First-principles data

Crystal & Symmetry & Case & Theory & QE at 355 nm [%] \\
\hline
Hg$_4$ZnAs$_2$Br$_4$ & I$\bar{4}$ & wavelength: 355, thickness: 2000, diameter: 80, bias: 5, gap: HSE06, bands: semilocal & a photodiode's simulation (drift-diffusion, with HSE06's gap and AMSET on r2SCAN's bands) & 100 \\